Computed values

formula, space group, case, method, remark, formation energy [eV]
ordered PtS0.5Se1.5, -, "neutral platinum antisite on the selenium site (site 1 of 2) in a sheet, relative to the pure elements, supercell of 24 atoms", GGA-PBEsol, -, 2.32
Ba2GaAl4Si3, #115, "neutral aluminum vacancy defect (site 3 of 3), relative to the pure elements, supercell of 40 atoms", GGA-PBEsol, doubtful, 0.70
Ba2Pd3In, #166, "neutral indium antisite on the barium site, relative to the pure elements, supercell of 24 atoms", TM, doubtful: it includes the strain energy of another functional's geometry, 0.25
Ta3Pt, Pm-3n, "neutral Pt vacancy, 32-atom cell, Ta-rich", GGA-PBEsol, -, 3.33
Ti3Ni2Si3, #63, "neutral titanium vacancy defect (15-fold site), relative to the pure elements, supercell of 48 atoms", SevenNet-0 (machine-learned potential), -, 2.61
KNaSmNbO5, #129, "neutral potassium vacancy defect, relative to the pure elements, supercell of 36 atoms", MACE-MPA-0 (machine-learned potential), -, 2.20
Sr4PtAg, #123, "neutral platinum interstitial, relative to the pure elements, supercell of 24 atoms", r²SCAN, -, -2.09
ZrNbNO3, P21, "neutral O vacancy (next to 2 Nb and 1 Zr), 24-atom cell, from the pure elements", MACE-MPA-0 (machine-learned potential), -, 5.00
MgPt6Al, #123, "neutral platinum vacancy defect (next to 4 Mg and 8 Pt), relative to the pure elements, supercell of 32 atoms", mBEEF, doubtful: it includes the strain energy of another functional's geometry, 2.33
InAl5, #123, "neutral indium antisite on the aluminum site (site 2 of 3), In-rich environment, 54 atoms per supercell", GGA-PBEsol, -, 0.66
ordered In0.5Ga0.5P0.75Sb0.25, #1, "neutral indium antisite on the phosphorus site (next to 1 Ga and 3 In), relative to the pure elements, supercell of 32 atoms", GGA-PBEsol, doubtful: it includes the strain energy of another functional's geometry, 2.11
Pt12PdIn3, P4/mmm, "neutral In vacancy (site 1 of 2), 32-atom cell, from the pure elements", r²SCAN+SOC, doubtful: it includes the strain energy of another functional's geometry, 2.82
SnGe7, R3, "neutral Ge vacancy (site 2 of 3), 32-atom cell, Ge-rich", SevenNet-l3i5 (machine-learned potential), -, 0.83
Ga2AlN3, P31m, "neutral Al interstitial, 36-atom cell, from the pure elements", r²SCAN+D3(BJ)-ATM, doubtful: it includes the strain energy of another functional's geometry, 8.59
ordered Cd0.75Zn0.25S, #38, "neutral cadmium vacancy defect (site 1 of 2), relative to the pure elements, supercell of 32 atoms", HSE, doubtful: it includes the strain energy of another functional's geometry, 4.92
ordered V7W0.5Mo0.5, #65, "neutral vanadium vacancy defect (site 5 of 6), relative to the pure elements, supercell of 32 atoms", PET-OMat-S (machine-learned potential), -, 2.63